First-principles data

Compound & Space group & Case & Method & Result \\
\hline
Y$_{2}$CBr$_{2}$ & No. 166 & 2D form, thickness 1 layer & optB88-vdW & direction-averaged hole mass m$_{h}$ (harmonic mean) 0.714 mₑ \\
ScCuGe & No. 189 & indium atom occupying a germanium lattice site (InGe) (next to 6 Cu and 3 Sc), 5.56% In substitution & vdW-DF3-opt2 & density of states within about 0.4 eV of the Fermi energy 0.264 states/eV per atom \\
BaIrRhSi$_{2}$ (100) & No. 119 & 8.2 Å thick film & DFT-PBEsol & workfunction 3.79 eV \\
NbWGe$_{2}$Si$_{2}$ & No. 12 & - & DFT-PBEsol & average volume per atom 14.7 Å^3/atom \\